{"compound": "SmScHgTl intermetallic", "space_group": "F-43m, no. 216", "system": "neutral vacant samarium site, under samarium-rich conditions", "method": "DFT (r2SCAN)", "formation energy [eV]": 1.4}